Computed values

FeTh2C2 (space group I4/mmm, No. 139) was studied in r2SCAN meta-GGA, where its maximum atomic magnetic moment μ_max equals 2.31 μB, its spontaneous magnetization equals 0.00 T, its unsigned degree of spin polarisation at EF equals 0.00 % and its min(E_non-FM) − EFM equals -22 meV per magnetic atom. BaLaAgFeO5 (space group P4/nmm) was studied in r2SCAN+U, where its maximum atomic magnetic moment μ_max equals 3.60 μB, its spontaneous magnetization equals 0.00 T, its unsigned degree of spin polarisation at EF equals 0.00 % and its min(E_non-FM) − EFM equals -6 meV per magnetic atom. Within r2SCAN+U+rVV10, Sn2NiO5 (space group P63/mmc, No. 194) is found to have a maximum atomic magnetic moment μ_max of 1.65 μB, a spontaneous magnetization of 0.00 T, an unsigned degree of spin polarisation at EF of 0.00 % and a min(E_non-FM) − EFM of -73 meV per magnetic atom. SnFe9 (space group C2/m, No. 12) was studied in r2SCAN meta-GGA, where its maximum atomic magnetic moment μ_max equals 2.84 μB, its spontaneous magnetization equals 2.19 T, its unsigned degree of spin polarisation at EF equals 46 % and its min(E_non-FM) − EFM equals 37 meV per magnetic atom. Within r2SCAN+U, RuBaF5 (space group P212121, No. 19) (remark: the magnetic order is undecided) is found to have a maximum atomic magnetic moment μ_max of 0.64 μB, a spontaneous magnetization of 0.12 T and a min(E_non-FM) − EFM of 0.0 meV per magnetic atom. Within r2SCAN meta-GGA, MnCuF4 (space group P21/c, No. 14) is found to have a maximum atomic magnetic moment μ_max of 4.08 μB, a spontaneous magnetization of 0.64 T and a min(E_non-FM) − EFM of 6 meV per magnetic atom. Cr2IrSe5 (space group P21/m) was studied in r2SCAN+rVV10, where its maximum atomic magnetic moment μ_max equals 2.89 μB, its spontaneous magnetization equals 0.00 T and its min(E_non-FM) − EFM equals -10 meV per magnetic atom. Within r2SCAN meta-GGA, Sn3Rh4Fe2Ti2Li (space group I4/mmm, No. 139) (remark: the magnetic order is undecided) is found to have a maximum atomic magnetic moment μ_max of 2.11 μB, a spontaneous magnetization of 0.00 T, an unsigned degree of spin polarisation at EF of 0.00 % and a min(E_non-FM) − EFM of -1 meV per magnetic atom. Within r2SCAN+rVV10, Zn2Cu18O15 (space group C2, No. 5) is found to have a maximum atomic magnetic moment μ_max of 0.59 μB, a spontaneous magnetization of 0.00 T and a min(E_non-FM) − EFM of -25 meV per magnetic atom. Within r2SCAN meta-GGA, TaMoFe4Al2 (space group P4/mmm) is found to have a maximum atomic magnetic moment μ_max of 1.93 μB, a spontaneous magnetization of 0.00 T, an unsigned degree of spin polarisation at EF of 0.00 % and a min(E_non-FM) − EFM of -136 meV per magnetic atom. Within r2SCAN+U, Mn2WO5 (space group P-1) (remark: the magnetic order is undecided) is found to have a maximum atomic magnetic moment μ_max of 4.25 μB, a spontaneous magnetization of 0.00 T and a min(E_non-FM) − EFM of -19 meV per magnetic atom. Within r2SCAN meta-GGA, Ca3Lu2CrFe4C10 (space group Amm2) is found to have a maximum atomic magnetic moment μ_max of 2.19 μB, a spontaneous magnetization of 0.44 T, an unsigned degree of spin polarisation at EF of 11 % and a min(E_non-FM) − EFM of 5 meV per magnetic atom. Within r2SCAN meta-GGA, FeMn2B2 (space group P4/mbm, No. 127) is found to have a maximum atomic magnetic moment μ_max of 2.38 μB, a spontaneous magnetization of 1.71 T, an unsigned degree of spin polarisation at EF of 42 % and a min(E_non-FM) − EFM of 47 meV per magnetic atom. V2Ba3O7 (space group I4/mmm, No. 139) was studied in r2SCAN meta-GGA (remark: the magnetic order is undecided), where its maximum atomic magnetic moment μ_max equals 0.83 μB, its spontaneous magnetization equals 0.14 T, its unsigned degree of spin polarisation at EF equals 100 % and its min(E_non-FM) − EFM equals 0.0 meV per magnetic atom. Ta3Te5 (space group P21/m, No. 11) was studied in r2SCAN+rVV10 (remark: the magnetic order is undecided), where its maximum atomic magnetic moment μ_max equals 0.21 μB, its spontaneous magnetization equals 0.01 T, its unsigned degree of spin polarisation at EF equals 19 % and its min(E_non-FM) − EFM equals 1 meV per magnetic atom. Measurements on Cr3S4 (C2/m) find an ordered moment of 2.3 μB (monoclinic, for Cr, neutron diffraction). monoclinic Cr3S4 was studied in r2SCAN meta-GGA, where its maximum atomic magnetic moment μ_max equals 3.19 μB, its spontaneous magnetization equals 0.00 T and its min(E_non-FM) − EFM equals -11 meV per magnetic atom. Within r2SCAN meta-GGA, Ti7Co5N6 (space group P4/mmm, No. 123) is found to have a maximum atomic magnetic moment μ_max of 2.22 μB, a spontaneous magnetization of 0.48 T, an unsigned degree of spin polarisation at EF of 17 % and a min(E_non-FM) − EFM of 13 meV per magnetic atom. Within r2SCAN+U, SrLaCoSbO6 (space group Pc) is found to have a maximum atomic magnetic moment μ_max of 2.62 μB, a spontaneous magnetization of 0.00 T and a min(E_non-FM) − EFM of -9.2 meV per magnetic atom. Fe3Sn7 (space group Im-3m) was studied in r2SCAN meta-GGA, where its maximum atomic magnetic moment μ_max equals 2.57 μB, its spontaneous magnetization equals 0.00 T, its unsigned degree of spin polarisation at EF equals 0.00 % and its min(E_non-FM) − EFM equals -30 meV per magnetic atom. Within HSE06 hybrid DFT, VO2 (space group Pmma) is found to have a maximum atomic magnetic moment μ_max of 0.82 μB, a spontaneous magnetization of 0.40 T and a min(E_non-FM) − EFM of 3 meV per magnetic atom. V8BaO20 (space group P2, No. 3) was studied in r2SCAN+U, where its maximum atomic magnetic moment μ_max equals 0.62 μB, its spontaneous magnetization equals 0.00 T and its min(E_non-FM) − EFM equals -9 meV per magnetic atom. Within DFT (PBEsol), MnAs2 (space group Pnnm) is found to have a maximum atomic magnetic moment μ_max of 1.01 μB, a spontaneous magnetization of 0.25 T, an unsigned degree of spin polarisation at EF of 100 % and a min(E_non-FM) − EFM of 23 meV per magnetic atom. Ti8Si (space group P-3m1) was studied in r2SCAN meta-GGA, where its maximum atomic magnetic moment μ_max equals 0.55 μB, its spontaneous magnetization equals 0.00 T and its unsigned degree of spin polarisation at EF equals 0.00 %. Within r2SCAN+U, VAl2O4 (space group R-3m, No. 166) is found to have a maximum atomic magnetic moment μ_max of 2.15 μB, a spontaneous magnetization of 0.00 T, an unsigned degree of spin polarisation at EF of 0.00 % and a min(E_non-FM) − EFM of -163 meV per magnetic atom. RuTiTeO7 (space group P63mc, No. 186) was studied in r2SCAN+rVV10, where its maximum atomic magnetic moment μ_max equals 1.13 μB, its spontaneous magnetization equals 0.00 T and its min(E_non-FM) − EFM equals -25 meV per magnetic atom. Within r2SCAN meta-GGA, AlMnSi2 (space group Cmcm, No. 63) (remark: the magnetic order is undecided) is found to have a maximum atomic magnetic moment μ_max of 2.31 μB, a spontaneous magnetization of 0.42 T, an unsigned degree of spin polarisation at EF of 9 % and a min(E_non-FM) − EFM of 0.0 meV per magnetic atom. Within r2SCAN+rVV10, NiIn2Te4 (space group P-3m1) is found to have a maximum atomic magnetic moment μ_max of 1.17 μB, a spontaneous magnetization of 0.00 T and a min(E_non-FM) − EFM of -105 meV per magnetic atom. Experiment gives TmVO3 (Pnma) an ordered moment of 3 μB (distorted perovskite, for Tm, 4.2 K, neutron diffraction). TmVO3 (space group Pnma) was studied in r2SCAN+U (remark: 4f moments left out), where its maximum atomic magnetic moment μ_max equals 1.46 μB, its spontaneous magnetization equals 0.00 T and its min(E_non-FM) − EFM equals -26 meV per magnetic atom. Pb2ReO4 (space group Pbam) was studied in r2SCAN meta-GGA, where its maximum atomic magnetic moment μ_max equals 0.76 μB, its spontaneous magnetization equals 0.00 T and its min(E_non-FM) − EFM equals -124 meV per magnetic atom. NiCu3O5 (space group P63/mmc, No. 194) was studied in r2SCAN+U, where its maximum atomic magnetic moment μ_max equals 1.52 μB, its spontaneous magnetization equals 0.08 T, its unsigned degree of spin polarisation at EF equals 81 % and its min(E_non-FM) − EFM equals -79 meV per magnetic atom. Be2CoB2O6 (space group R-3, No. 148) was studied in r2SCAN+U+rVV10 (remark: the magnetic order is undecided), where its maximum atomic magnetic moment μ_max equals 2.65 μB, its spontaneous magnetization equals 0.35 T and its min(E_non-FM) − EFM equals 0.0 meV per magnetic atom. Al4Ga5Mn4Si2 (space group P-1, No. 2) was studied in r2SCAN meta-GGA, where its maximum atomic magnetic moment μ_max equals 2.65 μB, its spontaneous magnetization equals 0.00 T and its unsigned degree of spin polarisation at EF equals 0.00 %.